Calculated properties

[DFT (r2SCAN)] Ti2CuGe4 (Cmcm), (170) surface: γ_surf = 1.37 J m-2
[DFT (r2SCAN)] GdNi3 (R-3m), (01-15) surface (remark: perhaps lowered by a distortion): γ_surf = 1.67 J m-2
[DFT (r2SCAN)] AuInO2 (P63/mmc), (10-10) surface: γ_surf = 0.82 J m-2
[DFT (r2SCAN)] Pb4Zr3TiO12 (P1), (011) surface: γ_surf = 0.96 J m-2
[DFT (r2SCAN)] tetragonal TiWRe (110) surface (P4mm, #99): γ_surf = 3.19 J m-2
[DFT (r2SCAN)] SrCu4Si2 (Cmmm), (010) surface: γ_surf = 0.97 J m-2
[DFT (r2SCAN)] CuV2Te4 (C2/m), (101) surface: γ_surf = 0.33 J m-2
[r2SCAN+rVV10] CdTe (cadmium telluride), (100) facet: γ_surf = 0.44 J m-2
[DFT (r2SCAN)] tetragonal ordered FeGa0.25Al0.75 (101) surface (I4/mmm, #139): γ_surf = 1.68 J m-2
[DFT (r2SCAN)] Cr8Rh (I4/mmm), (100) surface: γ_surf = 2.28 J m-2
[DFT (r2SCAN)] triclinic Na4PbO4 (sodium orthoplumbate) (P-1, #2), (011) facet: γ_surf = 0.56 J m-2
[DFT (r2SCAN)] ScHf (Pmma), (100) surface: γ_surf = 1.68 J m-2
[DFT (r2SCAN)] monoclinic Mn3O5(OH) (Cm, #8), (001) facet (remark: may be polar): γ_surf = 0.91 J m-2
[DFT (r2SCAN)] Pd2NbAl (Fm-3m), (110) surface: γ_surf = 1.73 J m-2
[DFT (r2SCAN)] hexagonal ordered Hf0.125Zr0.875 (21-31) surface (P-6m2, #187): γ_surf = 1.89 J m-2
[DFT (r2SCAN)] orthorhombic Hf3AlC (011) surface (Cmcm, #63): γ_surf = 2.10 J m-2
[DFT (r2SCAN)] triclinic Ni7PdSi8 (001) surface (P-1, #2), no spin: γ_surf = 1.82 J m-2
[r2SCAN+rVV10] orthorhombic BaCuSn2 (110) surface (Cmcm, #63): γ_surf = 0.76 J m-2
[DFT (r2SCAN)] Cs2IrOCl5 (Cmcm), (021) surface: γ_surf = 0.09 J m-2
[DFT (r2SCAN)] orthorhombic Ag2HgSiSe4 (010) surface (Pmn2_1, #31): γ_surf = 0.15 J m-2
[DFT (r2SCAN)] LaCu3S3 (R-3), (0001) surface: γ_surf = 0.45 J m-2
[DFT (r2SCAN)] hexagonal Ba3CrSe5 (10-12) surface (P6_3/mcm, #193): γ_surf = 0.51 J m-2
[DFT (r2SCAN)] cubic AgZnMn4Se8 (311) surface (F-43m, #216): γ_surf = 0.45 J m-2
[DFT (PBEsol)] tetragonal Co4Be3B (104) surface (P4/mmm, #123): γ_surf = 2.97 J m-2
[DFT (r2SCAN)] orthorhombic Dy2Co5B4 (011) surface (Fmmm, #69): γ_surf = 2.36 J m-2
[r2SCAN+rVV10] orthorhombic AgZnInSe3 (110) surface (C222_1, #20): γ_surf = 0.53 J m-2
[r2SCAN+rVV10] monoclinic La2NiZn (100) surface (P2_1/m, #11), no spin: γ_surf = 0.78 J m-2
[r2SCAN+rVV10] rhombohedral Sr14Sn3As12 (01-12) surface (R3, #146): γ_surf = 0.84 J m-2
[r2SCAN+rVV10] SrAu2Sb2 (P21/m), (111) surface: γ_surf = 0.64 J m-2
[r2SCAN+rVV10] tetragonal Ba8P5Br (121) surface (I-4, #82) (remark: perhaps lowered by a distortion): γ_surf = 0.68 J m-2
[DFT (r2SCAN)] Sc3BO6 (Pnma), (110) surface: γ_surf = 1.44 J m-2
[DFT (r2SCAN)] alpha-rubidium azide (112) surface: γ_surf = 0.19 J m-2